Simulation summary

[HSE06 on r²SCAN geometries] a-InGaZnO4 obtained at a quenching rate of 3 K ps⁻¹, Ga atom (bonded to 5 O; 3.48 Å from the defect) at an O vacancy (charge +2; the missing O was bonded to 1 In, 2 Ga and 1 Zn; nearest metals In at 2.2 Å, Zn at 2.4 Å, Ga at 2.5 Å, Ga at 2.8 Å and In at 3.1 Å) (remark: such values missed their lab check; a learned potential made the glass): ⁷¹Ga quadrupole coupling constant (C_Q) = -15.0 MHz
[LAK on r²SCAN geometries] amorphous Ga2O3, Ga atom (bonded to 4 O at 1.81 to 1.92 Å), defect-free, quenched sample 3 (remark: such values missed their lab check; a learned potential made the glass): ⁷¹Ga quadrupole coupling constant (C_Q) = -19.8 MHz